* Cu2GaAlSe4 (space group I-4), on the lattice of Cu2GaAlS4: r²SCAN calculated energy band gap 1.84 eV [lab value: unstrained CuAl0.5Ga0.5Se2 (alloy): band gap 2.21 eV (single crystal, 10 K, from A exciton series, wavelength-modulated reflectivity)]
* InGaAlP3 (space group P3m1): r2SCAN+D3(BJ) volume 21.9 Å3/atom